Calculated properties

Crystal; Space group; System; Theory; Remark; Result
TiN(111), with a full layer of NH in the places of the next N; -; "surface Ti atom (bonded to 6 N, and to N of the adsorbate; 0.8 Å below the adsorbate-free surface's top heavy atom) beside adsorbed atomic N, coverage 1.08 per nm²"; RPBE ΔSCF on r²SCAN+rVV10 geometries; "its lab check passed, but had no case like this; an idealized termination; its calibration, in a metal, may not carry over; a bond of the surface opens"; Ti 2p3/2 BE (vs. E_F, one-point calibration to experiment) 454.90 eV
the reaction Rh(CH2CHCH2)3* → Rh(CH2CHCH2)2* + CH2CHCH2* on Rh(211) precovered with 7.9 O per nm²; -; 1.78 nm² cell; r²SCAN+rVV10//rev-vdW-DF2; "the same calculation in rev-vdW-DF2 missed its lab check on clean surfaces' barriers; the slab's lower magnetic state isn't used; it binds differently on the clean surface; the clean surface's value is doubtful"; coverage-induced shift of the transition-state energy from its clean-surface value, both relative to the gas phase 2.55 eV
Ta₄N₃; I4/mmm; interstitial gold, vacancy-ordered B1 superstructure; PBEsol on r²SCAN geometries; not checked against measurements; heat of solution of Au from bulk gold 5.86 eV
ZrC; Fm-3m; Au migration by the vacancy mechanism, on C's site, paired with a vacancy of C; optB86b-vdW on r²SCAN geometries; not checked against measurements; E_b(solute–vacancy), with E_b > 0 for attraction 0.14 eV
reconstruction of the clean β-phase Si₃N₄ (0001) face, decorated with 2.7 chlorine adatoms per nm²; -; cell area 1.50 nm²; r²SCAN+rVV10; "a rebuilt layer, which a real surface needn't reach; from a provisional projection"; "average ICOHP of the Cl-Si bonds for added Cl coordinated to 1 Si -8.02 eV; mean chlorine–silicon bond order (ICOBI) for added chlorine bound to 1 Si 0.91"
amorphous InGaZnO₄ generated with a cooling rate of 3 K/ps; -; "Zn atom (neighbours O at 1.94, 1.99, 2.00 and 2.02 Å; nearest metal Zn at 3.04 Å; 2.17 Å from the defect) at an O vacancy (charge +2; the missing O was bonded to 2 Ga and 2 Zn; nearest metals Ga at 2.1 Å, Zn at 2.2 Å, Zn at 2.3 Å, Ga at 2.4 Å and In at 3.4 Å)"; r2SCAN meta-GGA; "such values missed their lab check; a learned potential made the glass"; "nuclear quadrupole coupling constant C_Q of ⁶⁷Zn 22.6 MHz; EFG asymmetry parameter η 0.26"
Si; Fd-3m; Ru on Si's site at the 90° Shockley partial, Burgers vector 1/6⟨112⟩, line along ⟨110⟩, glide plane (111), core structure: glide set, with the single-period reconstruction, one defect per 15.4 Å of line; HSE06 on r²SCAN geometries; the same calculation in r2SCAN missed its lab check; dislocation binding energy of the defect with charge 0, positive if attractive 0.77 eV
cubic BAs; F-43m; Si on As's site next to interstitial H, in its lowest form at each charge; r2SCAN meta-GGA; not checked against measurements; "algebraically smallest eigenvalue of P_ij, the elastic dipole tensor, in the 0 charge state (positive if the crystal expands) 1.4 eV; intermediate eigenvalue of the elastic dipole tensor in charge state 0 (positive for lattice expansion) 2.0 eV; elastic dipole tensor, max. principal value (q = 0, > 0 for expansion) 8.9 eV"
gaseous HfHCl2; -; name: dichlorohydridohafnium; binary-encounter-Bethe (BEB) theory on G0W0 levels//ωB97X-D3(BJ); not checked against measurements; "maximum total EI cross section 12.0 Å²; E(σ_max) for electron-impact ionization 65 eV"
bare Ti(0001); -; ordered monolayer of the carboxylic acid C5H10O2 (R-COOH → RCOO* + ½ H2, R = butyl), 4.49 molecules per nm², 1 per cell; optB88-vdW on rev-vdW-DF2 geometries; "not checked against measurements; r2SCAN+rVV10's magnetism here may be an artefact; noisy by about 0.05 eV"; bare-surface work function Φ_0 4.58 eV
threefold-coordinated Ge with two Si and one Ge neighbours and an unpaired dangling bond, near SiO₂ on relaxed Si₀.₅Ge₀.₅(001); -; 0.5 Å into the Si0.5Ge0.5 from interface 2, total charge 0, reaction: Ge• + HCl → Ge-Cl + H; HSE06 + transition-state theory with a kT/h prefactor; "one path at one site in one model; a route with other bond changes is lower; the released atom ends up bonded, not free; not checked against measurements"; "log10 of the ZPE-corrected forward rate constant in s⁻¹ at 125 °C 6.7; log10 of the ZPE-corrected forward rate constant in s⁻¹ at 400 °C 9.5; log10 of the backward rate constant in s⁻¹, including ZPE correction, at 125 °C -0.9; log10 of the backward rate constant in s⁻¹, including ZPE correction, at 400 °C 5.0"
rhenium; P6₃/mmc; N bound to a monovacancy; RPBE on rescaled r²SCAN geometries; not checked against measurements; "log₁₀ c_v for 50% N trapping at 100 °C (c_v in vacancies per host atom) -14.4; log₁₀ c_v for 50% N trapping at 400 °C (c_v in vacancies per host atom) -8.3; log₁₀ c_v for 50% N trapping at 800 °C (c_v in vacancies per host atom) -5.5"
isolated Cr atom adsorbed on the basal plane of single-layer 1T-PtSe₂; -; -; r²SCAN+rVV10; "this method missed its lab check on barriers; may depend on the cell and k-mesh; assumes that the spin changes freely along the path"; ΔE_hop, easy direction 0.214 eV
c-boron nitride; -; vanadium replacing boron, charge 0, spin 1, about Td symmetry, nucleus: B with 4 N at 1.55 to 1.57 Å, 4.44 Å from the atom with the most spin, mean of 12 alike; HSE06 hybrid DFT; in a test radical the isotropic part was over 25% off the all-electron value; "smallest-magnitude principal value of the ¹¹B hyperfine tensor -0.12 MHz; principal ¹¹B hyperfine coupling constant with the second-largest absolute value -0.17 MHz; ¹¹B hyperfine tensor eigenvalue of largest magnitude 0.68 MHz; core-polarization contribution to the ¹¹B isotropic hyperfine coupling constant 0.00 MHz"
reaction 3/4 ZrSi2(s) + SiHCl3(g) → 5/2 Si(s) + 3/4 ZrCl4(g) + 1/2 H2(g); -; -; r²SCAN+rVV10//rev-vdW-DF2; this method missed its lab check, putting depositions too far uphill; "ZPE-uncorrected reaction energy (electronic energies only) -0.46 eV; Δ_rG at 200 °C, p_i = 1 bar for every gas -0.63 eV; Δ_rG at 300 °C, p_i = 1 bar for every gas -0.66 eV; Δ_rG at 400 °C, p_i = 1 bar for every gas -0.69 eV"
monoclinic zirconia; P2₁/c; complex of silicon replacing zirconium and silicon replacing zirconium, charge -1, spin 1/2, about C1 symmetry, nucleus: Si with 4 O at 1.64 to 1.67 Å, part of the defect, 5.87 Å from the atom with the most spin; PBEsol on HSE06 geometries; this charge is never the stable one; Voronoi spin population of the atom 0.000 electrons